Simulation summary

compound & space group & case & functional & remark & result & expt. \\
\hline
ZrSn3S8 & R-3m & -3% uniaxial strain along [0001] & RPBE & - & harmonic mean of the directional hole effective masses 0.428 mₑ; elastic strain energy 4.933 meV/atom; applied uniaxial stress (σ > 0 for tension) -2.051 GPa & - \\
Mg2Cd4S3Se3 & #156 & pressure: 6 GPa & WC & - & harmonic mean of the directional hole effective masses 0.375 mₑ & - \\
gray selenium (Se) & - & - & PBEsol+D3 & doubtful: the gap is so narrow that the bands may be inverted & harmonic mean of the directional hole effective masses 0.126 mₑ & hole mass = 1.4 m_e (trigonal, density-of-states) \\
HfZrTi2O8 (hafnium zirconium titanium oxide) & #12 & ε_biax = +0.5% in the (100) plane & DFT-PBE & - & harmonic mean of the directional hole effective masses 1.935 mₑ & - \\
RbNaO (rubidium sodium oxide) & #129 & - & DFT-PBEsol & - & harmonic mean of the directional hole effective masses 2.820 mₑ & - \\
Ga2Si2O7 & #227 & pressure: 6 GPa & rSCAN & - & harmonic mean of the directional hole effective masses 1.470 mₑ & - \\
Na2PdC2 (sodium palladium carbide) & #164 & pressure: 10 GPa & DFT-r2SCAN & - & harmonic mean of the directional hole effective masses 1.582 mₑ & - \\
ScSr2TaO6 (scandium strontium tantalum oxide) & #25 & - & DFT-PBEsol & doubtful & harmonic mean of the directional hole effective masses 1.434 mₑ & - \\
TiWO5 & Pm & -1% biaxial strain in the (001) plane & DFT-PBEsol & - & harmonic mean of the directional hole effective masses 1.864 mₑ; elastic strain energy 3.499 meV/atom; mean in-plane stress (negative in compression) -4.377 GPa & - \\
cubic barium titanate & #221 & +1.5% equibiaxial strain in (001), other strain components zero & DFT-r2SCAN & doubtful & harmonic mean of the directional hole effective masses 1.148 mₑ & - \\
anatase (titanium dioxide) & - & +1.6% equibiaxial strain in (100), other strain components zero & mBJ & - & harmonic mean of the directional hole effective masses 2.048 mₑ & unstrained TiO2 (anatase, I41/amd): hole mass = 0.8 m_e \\
orthorhombic silicon diselenide & #72 & - & DFT (LDA) & doubtful: it relaxed to a cell whose proportions differ from the given one's by over 8% & harmonic mean of the directional hole effective masses 0.991 mₑ & - \\
Sn2GeSi3N8 & #6 & -2.4% uniaxial deformation along [001] & DFT-PBE & doubtful & harmonic mean of the directional hole effective masses 2.187 mₑ & - \\
Ba2HfPbO6 (barium hafnium lead oxide) & #123 & - & DFT-PBEsol & doubtful & harmonic mean of the directional hole effective masses 0.690 mₑ & - \\
ScGa2AlN4 (scandium gallium aluminum nitride) & #6 & - & DFT-PBE & - & harmonic mean of the directional hole effective masses 2.314 mₑ & - \\
AlBN2 & #160 & ε_biax = +1% in the (0001) plane & DFT-r2SCAN & doubtful & harmonic mean of the directional hole effective masses 0.655 mₑ & - \\
Na2PtO2 (sodium platinum oxide) & #71 & - & TPSS & doubtful & harmonic mean of the directional hole effective masses 2.342 mₑ & - \\
Cs2Ba2Cl3Br3 & #25 & lattice fixed to that of Cs2Pb2Cl3Br3 & DFT-PBEsol & doubtful & harmonic mean of the directional hole effective masses 0.986 mₑ & - \\
BiSb3S6 & - & sheet & DFT-PBE & - & harmonic mean of the directional hole effective masses 1.529 mₑ & - \\
Ge4SSe2Te & Pm & - & DFT (LDA) & - & harmonic mean of the directional hole effective masses 0.749 mₑ & - \\
alpha-LiAlO2 & R-3m & +0.75% biaxial strain in the (0001) plane & PBE+D4 & - & harmonic mean of the directional hole effective masses 1.750 mₑ; elastic strain energy 1.368 meV/atom; mean in-plane stress (negative in compression) 3.574 GPa & - \\
Ag2GaAlO4 & C2/m & - & mBJ & - & harmonic mean of the directional hole effective masses 1.299 mₑ & - \\
Zn3SSe2 & Cmc21 & - & DFT-PBE & - & harmonic mean of the directional hole effective masses 0.332 mₑ & - \\
GeSi2N4 & P21/m & at 15 GPa & GFN1-xTB (tight binding) & - & harmonic mean of the directional hole effective masses 2.122 mₑ & - \\